DFT results

* Ta3Nb2VN6 (P321): vdW-DF-cx density of states N(E) averaged over approximately EF ± 0.4 eV 0.158 states/eV per atom
* W₃Re (Pm3̄n, no. 223), Vac_Re⁰, supercell of 32 atoms: DFT-PBEsol density of states N(E) averaged over approximately EF ± 0.4 eV 0.662 states/eV per atom
* Rh₆PbGe (P6̄m2, no. 187), Vac_Rh⁰ (site 1 of 2), supercell of 24 atoms: DFT-PBE density of states N(E) averaged over approximately EF ± 0.4 eV 1.027 states/eV per atom
* RuCuAl₁₂ (Amm2, no. 38), Ga_Al (next to 9 Al and 2 Ru), 1 out of 48: DFT-r2SCAN density of states N(E) averaged over approximately EF ± 0.4 eV 0.388 states/eV per atom
* Zr2W2C3 (R3m): DFT (LDA) density of states N(E) averaged over approximately EF ± 0.4 eV 0.382 states/eV per atom
* Hf₃ZrN₄ (Cm, no. 8): DFT-PBEsol density of states N(E) averaged over approximately EF ± 0.4 eV 0.250 states/eV per atom
* Ag12AlSiSb2 (Fmm2): PBE+D3(BJ) density of states N(E) averaged over approximately EF ± 0.4 eV 0.259 states/eV per atom
* kotulskite (PdTe) (P63/mmc): DFT-PBEsol density of states N(E) averaged over approximately EF ± 0.4 eV 0.491 states/eV per atom
* Fe3Ga (P4/mmm), Al substituting for Ga, under -0.75% of biaxial strain in the (001) plane, 1 in 8: DFT-PBEsol density of states N(E) averaged over approximately EF ± 0.4 eV 0.659 states/eV per atom, degree of spin polarisation around EF -20.64 %, total magnetization of the cell 54.45 μ_B, max. atomic spin moment ms 2.312 μ_B
* GaAs (P-3m1), neutral As vacancy, 36-atom cell: DFT-PBE density of states N(E) averaged over approximately EF ± 0.4 eV 0.435 states/eV per atom
* TiHfCN (I4̄m2, no. 119): DFT-r2SCAN density of states N(E) averaged over approximately EF ± 0.4 eV 0.273 states/eV per atom
* ZrTa₄C₅ (R3̄m, no. 166), Zr_Ta⁰ (site 2 of 2), supercell of 40 atoms: DFT-r2SCAN density of states N(E) averaged over approximately EF ± 0.4 eV 0.278 states/eV per atom
* InCu₃O₂ (R3̄m, no. 166): PW91 density of states N(E) averaged over approximately EF ± 0.4 eV 0.073 states/eV per atom
* HfZrH₄ (Imma, no. 74): DFT-r2SCAN density of states N(E) averaged over approximately EF ± 0.4 eV 0.199 states/eV per atom
* Fe (Fm-3m), Cu substituting for Fe, 1 in 27: DFT (LDA) (remark: doubtful) density of states N(E) averaged over approximately EF ± 0.4 eV 1.580 states/eV per atom
* MoNiP (P6̄2m, no. 189), S_P (3-fold site), 1 out of 9: DFT-r2SCAN density of states N(E) averaged over approximately EF ± 0.4 eV 0.653 states/eV per atom
* Ti₃TaAl₈ (Imm2, no. 44): rev-vdW-DF2 density of states N(E) averaged over approximately EF ± 0.4 eV 0.458 states/eV per atom
* Nb₂Mo₂Ge₃Si₅ (Amm2, no. 38), Vac_Ge⁰ (site 3 of 3), supercell of 36 atoms: optB88-vdW density of states N(E) averaged over approximately EF ± 0.4 eV 0.396 states/eV per atom
* NbW2MoSe8 (Imm2): PBE+D3(BJ) (remark: doubtful) density of states N(E) averaged over approximately EF ± 0.4 eV 0.283 states/eV per atom
* face-centered cubic palladium: DFT-PBE (remark: doubtful: the average over energy may be far from the value at the Fermi level itself, and can even change the other way) density of states N(E) averaged over approximately EF ± 0.4 eV 1.646 states/eV per atom
* HfZrC₂ (R3̄m, no. 166): optB86b-vdW density of states N(E) averaged over approximately EF ± 0.4 eV 0.156 states/eV per atom
* kappa-Hf₉W₄S, Hf_W⁰ (next to 6 Hf and 6 W), supercell of 28 atoms: DFT-PBEsol density of states N(E) averaged over approximately EF ± 0.4 eV 0.835 states/eV per atom
* Mg₅Au (R32, no. 155), Cu_Au, 1 out of 4: WC (remark: doubtful) density of states N(E) averaged over approximately EF ± 0.4 eV 0.346 states/eV per atom
* Ga₆N₅As (P3m1, no. 156), Sn_Ga (site 2 of 6), 16.7% Sn-doped: SCAN density of states N(E) averaged over approximately EF ± 0.4 eV 0.190 states/eV per atom
* 3R-calcium disilicide, Ga_Si, 1 out of 32: DFT-PBE density of states N(E) averaged over approximately EF ± 0.4 eV 0.197 states/eV per atom
* PbSiGe2 (P-4m2): DFT-PBEsol density of states N(E) averaged over approximately EF ± 0.4 eV 0.118 states/eV per atom
* antiperovskite La3InN (Pm-3m), neutral N vacancy, 40-atom cell: DFT-r2SCAN density of states N(E) averaged over approximately EF ± 0.4 eV 0.591 states/eV per atom
* Al4HfZrC5 (R3m), neutral Al vacancy (site 4 of 4), 33-atom cell: WC (remark: doubtful) density of states N(E) averaged over approximately EF ± 0.4 eV 0.287 states/eV per atom
* KCu4S3 (P4/mmm): DFT-PBEsol density of states N(E) averaged over approximately EF ± 0.4 eV 0.501 states/eV per atom
* PtAuZn₂Ge₂ (R3m, no. 160), Si_Ge (next to 1 Au, 3 Pt and 6 Zn), 1 out of 8: DFT-PBE density of states N(E) averaged over approximately EF ± 0.4 eV 0.372 states/eV per atom
* TiNbB2 (Amm2), neutral B interstitial, 28-atom cell: DFT-r2SCAN density of states N(E) averaged over approximately EF ± 0.4 eV 0.331 states/eV per atom
* PdTeSe (P3m1), I substituting for Te, 25% I: DFT-r2SCAN density of states N(E) averaged over approximately EF ± 0.4 eV 0.455 states/eV per atom